Simulation summary

With DFT-PBE, we obtain for In3GaTe2Se2 in F222 a formation enthalpy of -0.32 eV atom⁻¹.
Calculations on Al4Sb3As in P-43m with PET-OMAD-S (machine-learned potential) yield a formation enthalpy of -0.18 eV atom⁻¹.
Calculations on Sr2Hg4TlIn in R-3m with DFT-PBEsol yield a formation enthalpy of -0.45 eV atom⁻¹.
With DFT-PBEsol, we obtain for an atomically thin sheet of SnMoS2Se2 a formation enthalpy of -0.36 eV atom⁻¹.
Calculations on HfSn3S8 in I-42m with SCAN (remark: doubtful: it includes the strain energy of another functional's geometry) yield a formation enthalpy of -0.58 eV atom⁻¹.
Calculations on WC-type TaC with BLYP yield a formation enthalpy of -0.33 eV atom⁻¹. Experiment gives TaC (Fm-3m) a formation enthalpy of -143.6 kJ/mol (298 K).
Calculations on HfZr3Cr2N6 in P-3m1 with DFT-PBEsol yield a formation enthalpy of -1.19 eV atom⁻¹.
Calculations on ZrWAl6 in C2/m with DFT-PBEsol yield a formation enthalpy of -0.31 eV atom⁻¹.